* tetragonal VLi2RbO4 in #121, cell parameters taken from KLi2VO4: PBEsol lowest optical phonon at the zone centre (negative if imaginary) 116.8 cm⁻¹, mean electronic relative permittivity 3.390, long-wavelength refractive index (mean over directions) 1.841, birefringence (extraordinary less ordinary index) 0.050
* rhombohedral Pt3RhCa2 in #166, under +4.5% shear between [1-100] and [0001]: HSE06 lowest optical phonon at the zone centre (negative if imaginary) 74.65 cm⁻¹
* orthorhombic MnTa3 in #65: r²SCAN+rVV10 volume 16 Å³ per atom
* AgZnF3 in Pm-3m: r2SCAN density 6.044 g/cm³, mean distance to the nearest neighbour 2.157 Å, lattice constant a 3.984 Å, mean distance from the Ag site to its 12 nearest neighbours 2.817 Å; vs measured: a = 3.98 Å (cubic perovskite)
* cubic RuMoV2 in #225: rSCAN volume 14 Å³ per atom
* tetragonal AlVTa2N2 in #129: PBEsol lowest optical phonon at the zone centre (negative if imaginary) 61.97 cm⁻¹, resistivity from phonons at 300 K (in the basal plane) 31.22 μΩ cm, resistivity from phonons at 300 K (along c) 231.0 μΩ cm, electron-phonon coupling constant λ 0.994, electrons' mean free path at 300 K 3.420 nm
* orthorhombic Au2CaSrAs2 in #44: optPBE-vdW volume 24 Å³ per atom
* trigonal IrLiSe2 in #164, cell parameters taken from LiIrS2: LDA (remark: doubtful) static dielectric constant 23
* tetragonal Ni2ScSi2 in #139: PBEsol lowest optical phonon at the zone centre (negative if imaginary) 173.4 cm⁻¹
* BaSrGeSe4 in Pm: LDA volume 28 Å³ per atom
* rhombohedral LaNa2CsCl6 in #146: HISS (remark: without LO-TO splitting) highest zone-center phonon 250 cm⁻¹
* trigonal PtTiS3Te in #156: r²SCAN+D3(BJ) formation energy -0.9 eV per atom
* orthorhombic AlIrTa in #74: HSE06 volume 15 Å³ per atom
* rhombohedral BiAu2LiCl6 in #148: r2SCAN calculated band gap 2.6 eV
* WAl in P4/nmm: PET-OMAD-S (machine-learned potential) volume 15 Å³ per atom
* trigonal In2ZrHf3 in #164: HSE06 calculated band gap 0.0 eV
* tetragonal SnMnTl2Se4 in #121: PBEsol volume 26 Å³ per atom
* rhombohedral ZnBaS2 in #166: GW (G₀W₀@r²SCAN) calculated smallest direct gap 5.107 eV
* damiaoite (In2Pt), +1.2% biaxial strain parallel to (111): HSE06 calculated band gap 0.0 eV
* RaZrO3 in Pm-3m: r²SCAN+D3(BJ)-ATM static dielectric constant 45
* cubic GaTa3 in #223: LDA density of states within about 0.2 eV of the Fermi level 1.385 states/eV per atom
* YScGe2O7 in C2, -2.4% biaxial strain in the (001) plane, other dimensions held: r²SCAN+D3(BJ)-ATM energy relative to the unstrained cell 15.36 meV/atom, mean in-plane stress, positive in tension -8.146 GPa
* wurtzite BAs in P63mc, -1.5% uniaxial strain along [0001]: GFN1-xTB (tight binding) energy relative to the unstrained cell 3.789 meV/atom, uniaxial stress, positive in tension -6.275 GPa
* orthorhombic Be4Te3Se in #38: r²SCAN+D3(BJ) formation energy -0.5 eV per atom
* Mo4SnPN2 in P-6m2, on the lattice of Ti4SnPN2: AM05 density of states within about 0.2 eV of the Fermi level 0.768 states/eV per atom
* TaNi5 in F-43m: rMS-RPBEl formation energy -0.2 eV per atom
* trigonal SnNb3S7Se in #156: GFN1-xTB (tight binding) (remark: doubtful: it relaxed to a cell whose proportions differ from the given one's by over 8%) density of states within about 0.4 eV of the Fermi level 0.878 states/eV per atom
* TiPt2In in P4/mmm: HSE06 calculated band gap 0.0 eV
* tetragonal ZnMg4Se5 in #119: HSE06 (remark: doubtful: it includes the strain energy of another functional's geometry) formation energy -1.3 eV per atom
* orthorhombic BiTaGa2O8 in #65: LC-ωPBE calculated smallest direct gap 7.132 eV
* orthorhombic Al2PdZr in #63: PBEsol volume 17 Å³ per atom
* cubic SnSr2 in #225, P = 4 GPa: PBEsol calculated smallest direct gap 0.234 eV